Calculated properties

GGA-PBEsol predicts that ZrCuSiP (P4/nmm) has a D(E) averaged from about 0.2 eV below to about 0.2 eV above E<sub>F</sub> of 0.168 states/eV per atom.

DFT-LDA gives the (001) surface of AgAl3 (C2/m) (9.6 Å film) a D(E) averaged from about 0.2 eV below to about 0.2 eV above E<sub>F</sub> of 0.360 states/eV per atom.

GGA-PBEsol gives a (10-10) thin film of SnCu (thickness ≈ 11 Å, Al substituted for the outermost Sn) (remark: doubtful) a D(E) averaged from about 0.2 eV below to about 0.2 eV above E<sub>F</sub> of 0.443 states/eV per atom.

vdW-DF-C09 predicts that the (110) surface of Ni2InSn (Fm-3m) (9.0 Å film) has a D(E) averaged from about 0.2 eV below to about 0.2 eV above E<sub>F</sub> of 0.568 states/eV per atom.

WC gives a (11-20) slab of PtNiAl<sub>3</sub> (#156) (thickness t = 4.1 Å) (remark: doubtful) a D(E) averaged from about 0.2 eV below to about 0.2 eV above E<sub>F</sub> of 0.529 states/eV per atom.

r2SCAN+SOC gives a (001) slab of HfTiN<sub>2</sub> (#59) (thickness t = 18.7 Å) a D(E) averaged from about 0.2 eV below to about 0.2 eV above E<sub>F</sub> of 0.455 states/eV per atom.

GGA-PBE gives a (110) slab of WGeSi (#107) (thickness t = 6.9 Å) a D(E) averaged from about 0.2 eV below to about 0.2 eV above E<sub>F</sub> of 0.659 states/eV per atom.

GGA-PBE gives a (010) slab of W<sub>2</sub>MoSi<sub>6</sub> (#69) (thickness t = 3.9 Å) a D(E) averaged from about 0.2 eV below to about 0.2 eV above E<sub>F</sub> of 1.124 states/eV per atom.

GGA-PBEsol gives a (110) thin film of WSi<sub>2</sub> (thickness ≈ 11 Å, Mo substituted for the outermost W) a D(E) averaged from about 0.2 eV below to about 0.2 eV above E<sub>F</sub> of 0.432 states/eV per atom.

GGA-PBE predicts that the (001) surface of RhSi (P21/c) (10.2 Å film) has a D(E) averaged from about 0.2 eV below to about 0.2 eV above E<sub>F</sub> of 0.331 states/eV per atom.

GGA-PBE predicts that a (010) slab of TaNbC<sub>2</sub> (#12) (thickness t = 7.9 Å) has a D(E) averaged from about 0.2 eV below to about 0.2 eV above E<sub>F</sub> of 0.502 states/eV per atom.

r²SCAN predicts that the (11-20) surface of MnCo (P-6m2) (7.3 Å film) (remark: doubtful) has a D(E) averaged from about 0.2 eV below to about 0.2 eV above E<sub>F</sub> of 1.871 states/eV per atom.

GGA-PBE gives a (11-20) slab of RhCo (#187) (thickness t = 6.6 Å) a D(E) averaged from about 0.2 eV below to about 0.2 eV above E<sub>F</sub> of 1.293 states/eV per atom, a spin polarisation in the vicinity of the Fermi level of -48.58 % and a maximum spin magnetic moment on a single atom of 2.133 μB.

PW91 predicts that the (11-20) surface of AuAg (R-3m) (7.3 Å film) (remark: doubtful) has a D(E) averaged from about 0.2 eV below to about 0.2 eV above E<sub>F</sub> of 0.361 states/eV per atom.

GGA-PBEsol predicts that a (100) slab of TaVN<sub>2</sub> (#44) (thickness t = 4.3 Å) has a D(E) averaged from about 0.2 eV below to about 0.2 eV above E<sub>F</sub> of 1.008 states/eV per atom.

optB88-vdW gives the (110) surface of Be2MnCo (Fm-3m) (7.4 Å film) a D(E) averaged from about 0.2 eV below to about 0.2 eV above E<sub>F</sub> of 0.629 states/eV per atom, a spin polarisation in the vicinity of the Fermi level of -14.62 % and a maximum spin magnetic moment on a single atom of 2.870 μB.